Calculated properties

PBE run on CdAg3 (P63/mmc, #194) finished: cell parameter a = 5.918 angstrom, c lattice constant = 4.871 angstrom, ρ_calc = 9.802 g/cc, avg. NN distance r_NN = 2.942 angstrom
PBEsol run on Al7N2P3As2 (Cm, #8), at a pressure of 6 GPa finished: cell parameter a = 11.96 angstrom, lattice constant b = 3.630 angstrom, c lattice constant = 10.67 angstrom, ρ_calc = 3.302 g/cc, avg. NN distance r_NN = 2.140 angstrom, shortest Al nearest-neighbour distance = 1.888 angstrom
PBEsol run on cinnabar HgTe, at a pressure of 4 GPa finished: cell parameter a = 4.327 angstrom, c lattice constant = 9.970 angstrom, ρ_calc = 10.11 g/cc, avg. NN distance r_NN = 2.739 angstrom, shortest Hg nearest-neighbour distance = 2.739 angstrom, maximum first-shell bond length around mercury = 2.991 angstrom; vs measured: HgTe (F-43m) at ambient pressure: density 8.079 g/cm³ (single crystal, 290 K)
PBE run on Al3FeY10 (P63/mmc, #194) finished: cell parameter a = 9.517 angstrom, c lattice constant = 9.614 angstrom
PBEsol run on β-Si3N4 (P63/m, #176), (0001) in-plane biaxial strain of -2.4% finished: cell parameter a = 7.442 angstrom, c lattice constant = 2.945 angstrom, ρ_calc = 3.299 g/cc, avg. NN distance r_NN = 1.709 angstrom, shortest N nearest-neighbour distance = 1.704 angstrom, maximum first-shell bond length around nitrogen = 1.729 angstrom; vs measured: unstrained Si3N4 (β, P63/m): a = 7.608, c = 2.911 Å, density 3.19 g/cm³ (x-ray diffraction)
PBEsol run on Al5Mg2 (I4/mmm, #139) finished: cell parameter a = 2.927 angstrom, c lattice constant = 28.94 angstrom, ρ_calc = 2.459 g/cc, avg. NN distance r_NN = 2.873 angstrom, shortest Mg nearest-neighbour distance = 2.927 angstrom, maximum first-shell bond length around magnesium = 3.007 angstrom
PBEsol run on SnZnAu2S4 (I-42m, #121) finished: cell parameter a = 5.536 angstrom, c lattice constant = 11.54 angstrom, ρ_calc = 6.636 g/cc, avg. NN distance r_NN = 2.390 angstrom
PBEsol run on HgRu2Si (P4/mmm, #123), [110] axis strained uniaxially by -1.2% finished: cell parameter a = 2.913 angstrom, c lattice constant = 6.814 angstrom, ρ_calc = 12.38 g/cc, avg. NN distance r_NN = 2.565 angstrom, shortest Si nearest-neighbour distance = 2.457 angstrom, maximum first-shell bond length around silicon = 2.484 angstrom